At the r2SCAN with HSE06 band edges level, Mn_Zr in polar orthorhombic ZrO2 (remark: this method missed its lab check on levels) shows a ZPL for capture of a valence-band hole (initial charge state -2) of 2.99 eV, a lattice relaxation energy for hole capture by the -2 charge state of 1.12 eV, a mean phonon energy of the q → q + 1 hole-capture transition with q = -2 of 55 meV, a Huang–Rhys factor (lower bound) for hole capture in the -2 charge state of 20.2, a classical barrier height Eb for nonradiative h⁺ capture at q = -2 of 0.78 eV and a photoluminescence linewidth at room temperature for recombination of a valence-band hole with the defect in charge state -2 of 0.66 eV. According to r2SCAN with HSE06 band edges + a polaron self-interaction correction, Zn_i in HfZrO4 (Cmmm) (remark: a lower state may be missing) has a ZPL for capture of a valence-band hole (initial charge state +1) of 4.65 eV, a lattice relaxation energy for hole capture by the +1 charge state of 0.87 eV, a mean phonon energy of the q → q + 1 hole-capture transition with q = +1 of 76 meV, a Huang–Rhys factor (lower bound) for hole capture in the +1 charge state of 11.3, a classical barrier height Eb for nonradiative h⁺ capture at q = +1 of 4.12 eV and a photoluminescence linewidth at room temperature for recombination of a valence-band hole with the defect in charge state +1 of 0.64 eV. At the r2SCAN with HSE06 band edges level, Mo_C in 4H-SiC (P63mc) (site 2b, first coordination shell 4 × Si, average site–Si distance 1.88 Å) shows a ZPL for capture of a valence-band hole (initial charge state 0) of 1.81 eV, a lattice relaxation energy for hole capture by the 0 charge state of 0.26 eV, a mean phonon energy of the q → q + 1 hole-capture transition with q = 0 of 79 meV, a Huang–Rhys factor (lower bound) for hole capture in the 0 charge state of 3.3, a classical barrier height Eb for nonradiative h⁺ capture at q = 0 of 2.30 eV and a photoluminescence linewidth at room temperature for recombination of a valence-band hole with the defect in charge state 0 of 0.35 eV. According to r2SCAN with HSE06 band edges, Y_Si in beta-Si3N4 (remark: this method missed its lab check on levels) has a ZPL (e⁻ capture at q = 0) of 4.65 eV, an E_rel (e⁻ capture at q = 0) of 1.78 eV and a 300 K emission peak width (FWHM) for capture of a CBM electron by the 0 charge state of 0.87 eV.